Calculated properties

Task: estimate the hybrid DFT (HSE06) result for In₂RuFeSc₂ [Amm2] (ε_[100] = +3.6%, uniaxial) (remark: doubtful: the k-points may have missed a band edge, or a crossing of bands).
Answer: theoretical bandgap energy 0.7 eV